Calculated properties

According to r2SCAN+rVV10, H2O adsorbed on a full inhibitor layer of trimethoxy(phenyl)silane (bound by SiPh(OMe)3 → SiC9H13O3* + ½ H2; 1.3 per nm²) on bare (110) face of tungsten (1.48 nm² supercell) (remark: includes a rearrangement of the surface; some of the layer's molecules broke further as it was packed) has a shortest distance from the molecule's O to the surface's W of 2.30 Å, a shortest distance from the molecule's H to the surface's O of 1.85 Å and a net Bader charge of the adsorbed molecule of 0.00 e.